First-principles data

The (110) surface plane of Hf-Pd-In compound HfPd5In4 (P4/mmm, #123) (4.7 Å film) was studied in HSE06, where its DOS near EF (about ±0.2 eV) equals 0.432 states/eV per atom.